First-principles data

IrMoO5 (Amm2), (001)-plane biaxial strain: +1.5% by DFT-PBE (remark: doubtful) -> energy relative to the unstrained cell 9.331 meV/atom
MgSn2ZnO4 (P4mm) by PBE+D3(BJ) -> density 4.798 g/cm³, mean distance to the nearest neighbour 2.066 Å, lattice constant a 3.877 Å, lattice constant c 9.007 Å, mean distance from the Mg site to its 4 nearest neighbours 1.998 Å
CeOTe (F-43m) by PBE+D3(BJ) -> volume 24.8 Å³/atom
La2YAlO6 (P4/mmm) by DFT-r2SCAN -> formation energy -3.43 eV/atom
NaAgCl2 (P-3m1), (0001)-plane biaxial strain: -1.5% by DFT (LDA) -> mean electron effective mass 0.37 m_e
CuPb4Se4S4 (R3m) by DFT-r2SCAN -> density of states within about 0.4 eV of the Fermi level 0.438 states/eV per atom
Cd2HgS2Se (P3m1), +1.6% biaxial strain in the (0001) plane, other dimensions held by PET-OMAD-S (machine-learned potential) (remark: without LO-TO splitting) -> highest zone-center phonon frequency 269 cm-1
AgIn4 (I4/mmm) by DFT-PBEsol -> density of states within about 0.2 eV of the Fermi level 0.388 states/eV per atom
ZrTaNb4N6 (C2/m), (100)-plane biaxial strain: +1% by PET-OMat-S (machine-learned potential) -> volume 11.3 Å³/atom
Fe2CoZn (P4/mmm) by revTPSS -> density of states within about 0.2 eV of the Fermi level 0.513 states/eV per atom, mean Fermi velocity 3.706 10⁵ m/s, spin polarisation near the Fermi level -62.32 %, largest spin moment on one atom 2.594 μB
K2PbClF6 (Fm-3m) by DFT-r2SCAN -> lattice constant a 9.482 Å, density 3.387 g/cm³, mean distance to the nearest neighbour 2.394 Å
VSnS4 (Cmmm), under 0.5 GPa by AM05 -> density of states within about 0.2 eV of the Fermi level 0.456 states/eV per atom, spin polarisation near the Fermi level 60.17 %, largest spin moment on one atom 1.165 μB